DFT results

Calculations on Sc6AlInN8 in Pmm2 with GGA-PBEsol yield a directional harmonic mean hole mass ⟨1/m_h*⟩⁻¹ of 0.459 m_e and a ΔE_mix vs. Pmmm Sc3InN4 and Pmmm Sc3AlN4 of -1.995 meV per atom.
Calculations on a nanosheet of SbPO4 in P2_1/m (2 ML) with DFT-LDA yield a directional harmonic mean hole mass ⟨1/m_h*⟩⁻¹ of 1.627 m_e.